Computed values

| Crystal | Space group | Functional | Bulk modulus [GPa] |
|---|---|---|---|
| GaAlTe3 | Cc, monoclinic | r2SCAN | 27 |